compound; space group; system; functional; result
TiMnO₄; P2₁/c, monoclinic; neutral O vacancy (V_O) (next to 1 Mn and 2 Ti), 36-site supercell; DD-RSH-CAM; "computed electronic gap between occupied and empty levels 1.360 eV; maximum spin magnetic moment on a single atom 3.488 μ_B"
pyrite-type PbO₂; -; Sn substitutional on Pb (Sn_Pb), substitution level 1/16; GAM; computed electronic gap between occupied and empty levels 0.000 eV
CuZn₂WO₆; P1, triclinic; neutral Zn vacancy (V_Zn) (5-fold site), 30-site supercell; HSE; "computed electronic gap between occupied and empty levels 1.581 eV; net spin magnetization integrated over the cell 1 μ_B; maximum spin magnetic moment on a single atom 0.766 μ_B"
CdHg₅Se₂Te₄; Cm, monoclinic; neutral Te antisite on the Hg site (Te_Hg) (site 3 of 5), 36-site supercell; rMS-RPBEl; computed electronic gap between occupied and empty levels 0.000 eV